Computed values

| compound | system | functional | remark | IR band intensity per simulation cell (electric field along the surface normal) [km/mol] |
|---|---|---|---|---|
| SiO₂ (amorphous, surface OH: 4.1 nm⁻²) | band of the O-H stretch of weakly hydrogen-bonded OH bonded to Si (one mode per cell) at the reacting site before the step O-H* + O-Ru(EtCp)* → (O)2Ru* + EtCpH (earlier: Ru(EtCp)(dmpd) binds at O-H and loses dmpd as Hdmpd; dmpd = 2,4-dimethylpentadienyl), cell covering 1.5 square nanometres | PBEsol | not checked against measurements; one small patch, and a learned potential made the glass | 0.4 |
| CH₃-modified Si(111) with one Si–CH₃ bond at every surface Si atom | band of the antisymmetric C-H stretch of CH3 bonded to Si (18 modes per cell), cell covering 1.2 square nanometres | r2SCAN+rVV10 | not checked against measurements | 0.0 |